| crystal | functional | Si-C distance in the transition state (breaking bond) [Å] | magnitude of the transition state's imaginary frequency (rigid slab) [cm-1] | net Bader charge on the adsorbate in the transition state [e] | zero-point correction to the forward barrier [eV] |
|---|---|---|---|---|---|
| dissociation of adsorbed cyclo[CH(SiH3)CHCHCHCH] into adsorbed Cp and adsorbed SiH3 on Ni/Si-terminated NiSi(010), with axes b < a < c | rev-vdW-DF2 | 2.73 | 251 | -1.14 | -0.10 |